At the DFT-PBEsol level, BeCd3S2Se2 (R3m) shows a CBM effective mass of 0.11 m₀.
At the TASK level, lithium scandate (LiScO<sub>2</sub>) (R-3m) shows a CBM effective mass of 1.43 m₀.
At the r2SCAN+D4 level, BGaN<sub>2</sub> (P-6m2) (external pressure of 4 GPa) shows a CBM effective mass of 0.44 m₀.
According to DFT-PBEsol, AlLu<sub>2</sub>NbO<sub>7</sub> (Cm) (-0.8% equibiaxial strain in (001)) (remark: doubtful) has a CBM effective mass of 2.68 m₀.
At the DFT-HSE06 level, NaB6C (Amm2) (+1% biaxial strain in the (001) plane) shows a CBM effective mass of 0.35 m₀.
At the rVV10 level, C3S8 (P-1) (at 1 GPa) shows a CBM effective mass of 1.30 m₀.
According to DFT-r2SCAN, Pb2Zr3O8 (C2/m) has a CBM effective mass of 1.41 m₀.
At the r2SCAN+D3(BJ) level, carbon dioxide (CO<sub>2</sub>) (Pnma) shows a CBM effective mass of 0.76 m₀.
At the revTPSS level, barium hafnium sulfide (BaHfS<sub>3</sub>) (R-3) shows a CBM effective mass of 0.89 m₀.
According to r2SCAN+D3(BJ), nitronium nitrate (nitric anhydride) (external pressure of 2 GPa) has a CBM effective mass of 7.71 m₀.
At the DFT-HSE06 level, nickel(II) orthosilicate (Ni<sub>2</sub>SiO<sub>4</sub>) (Fd-3m) (external pressure of 10 GPa) shows a CBM effective mass of 1.22 m₀.
According to AM05, defect chalcopyrite HgGa2Se4 (I-4) (+2% uniaxial strain along [001]) has a CBM effective mass of 0.11 m₀.
According to HLE16, CdHgS<sub>2</sub> (P2<sub>1</sub>/m) has a CBM effective mass of 0.28 m₀.
At the r2SCAN+D4 level, C7H6N4Te (P-1) shows a CBM effective mass of 3.30 m₀.
According to DFT-PBEsol, LiAlS2 (R3m) has a CBM effective mass of 0.38 m₀.
At the DFT-PBEsol level, Ge<sub>2</sub>N<sub>2</sub>O (Cmc2<sub>1</sub>) shows a CBM effective mass of 0.32 m₀.